r2SCAN meta-GGA run on Nb3Si2 (#127) finished: volume per atom = 16 Å³ per atom
r2SCAN meta-GGA run on Lu2Hf2O7 (#12) finished: volume per atom = 16 Å³ per atom